| compound | system | theory | remark | result |
|---|---|---|---|---|
| the reaction Ru(hfac)2(CO)* → Ru(hfac)2* + CO* on Ru(0001) | hfac: hexafluoroacetylacetonate | harmonic transition-state theory on RPBE//rev-vdW-DF2 | a much lower path may exist | base-10 logarithm of the forward reaction rate constant in s⁻¹ at 200 °C 13.0; base-10 logarithm of the forward reaction rate constant in s⁻¹ at 300 °C 13.1; base-10 logarithm of the forward reaction rate constant in s⁻¹ at 400 °C 13.1; base-10 logarithm of the per-site reverse rate constant in s⁻¹ at 300 °C and unit coverages 9.5 |
| gaseous Nb(OH)3 | name: trihydroxoniobium | PBE0-D3(BJ)//ωB97X-D3(BJ) | not checked against measurements; a ground state's spin is unsure | ionisation energy (vertical) 6.21 eV; adiabatic ionisation potential (AIP) 6.13 eV; adiabatic EA 0.49 eV |
| baddeleyite (zirconia) | zirconium-site gallium | DFT (r2SCAN) | this charge state isn't settled | gallium Bader net charge at a total defect charge of -2 1.85 e |
| atomic Cl adsorbed on TiN(111), with a full layer of NH in the places of the next N | coverage of 1.08 nm⁻² | r²SCAN+rVV10 | an idealized termination | shortest hydrogen bond donated by surface N-H groups, H···Cl distance 2.17 Å |